First-principles data

PET-OMat-S (machine-learned potential) predicts that a neutral V_Mo center in tungsten molybdenum carbide WMoC [P3m1, #156] (27-atom host supercell, chemical potentials taken from the elemental phases) has a defect formation energy of 2.5 eV.
PBE gives a neutral Sn-on-Mg antisite in MgZnSn2O6 [R3] (40-atom cell, from the pure elements) (remark: doubtful: it includes the strain energy of another functional's geometry) a defect formation energy of 5.4 eV.
rev-vdW-DF2 gives a neutral V_S center (site 1 of 4) in ordered W0.25Mo0.75STe [Pm, #6] (24-atom host supercell, chemical potentials taken from the elemental phases) a defect formation energy of 3.7 eV.
PBE predicts that a neutral V_O center (next to 2 Nb) in barium aluminum niobium oxide Ba2AlNbO6 [P4/mmm, #123] (30-atom host supercell, chemical potentials taken from the elemental phases) has a defect formation energy of 5.5 eV.
LDA predicts that a neutral F_i center in ordered Hf0.5Ti0.5SiO4 [Cmmm, #65] (24-atom host supercell, chemical potentials taken from the elemental phases) (remark: doubtful: it includes the strain energy of another functional's geometry) has a defect formation energy of 0.5 eV.
LDA predicts that a neutral Al-on-Ga antisite in Al2InGaO6 [R3] (40-atom cell, from the pure elements) (remark: doubtful: it includes the strain energy of another functional's geometry) has a defect formation energy of -2.9 eV.
PBE predicts that a neutral V_Mo center (next to 2 S and 4 Se) in ordered W0.5Mo0.5SSe [Pm, #6] (24-atom host supercell, chemical potentials taken from the elemental phases) (remark: doubtful: it includes the strain energy of another functional's geometry) has a defect formation energy of 5.2 eV.
r²SCAN predicts that a neutral Ta_Zr center in zirconium tantalum carbide ZrTaC2 [R-3m, #166] (28-atom host supercell, chemical potentials taken from the elemental phases) has a defect formation energy of 1.0 eV.
r²SCAN gives a neutral H_i center in cubic perovskite RbZnF3 (35-atom host supercell, chemical potentials taken from the elemental phases) a defect formation energy of 3.7 eV.
AM05 gives a neutral Sn vacancy in SnS2 [I-42d] (30-atom cell, Sn-rich) (remark: doubtful: it includes the strain energy of another functional's geometry) a defect formation energy of 2.1 eV.
r²SCAN gives a neutral V_Sr center in Sr2NCl [R-3m, #166] (referenced to the elemental phases, 28 atoms per supercell, biaxial ε_∥ = +1% in (0001)) (remark: doubtful: it includes the strain energy of another functional's geometry) a defect formation energy of 4.2 eV.
PBE predicts that a neutral Bi_Hf center in Hf-Pd-Bi compound HfPdBi [I4mm, #107] (27-atom host supercell, chemical potentials taken from the elemental phases) has a defect formation energy of 1.1 eV.
PBE+D3 predicts that a neutral V_Si center in beta-Si3N4 (supercell size: 28 atoms, chemical potential limit: N-rich) (remark: doubtful: it includes the strain energy of another functional's geometry) has a defect formation energy of 8.3 eV.
PBEsol+D3(BJ) predicts that a neutral Cd_Mg center in magnesium cadmium zinc oxide MgCdZnO3 [P3m1, #156] (24-atom host supercell, chemical potentials taken from the elemental phases) (remark: doubtful: it includes the strain energy of another functional's geometry) has a defect formation energy of 3.5 eV.
MS2 gives a neutral S_Se center (site 1 of 2) in a sheet of Hf3S4Se2 (27-atom host supercell, chemical potentials taken from the elemental phases) (remark: doubtful: it includes the strain energy of another functional's geometry) a defect formation energy of -0.4 eV.
LDA gives a neutral V_Si center (site 4 of 6) in Si6Ge5Sn [P1, #1] (24-atom host supercell, chemical potentials taken from the elemental phases) (remark: doubtful) a defect formation energy of 1.9 eV.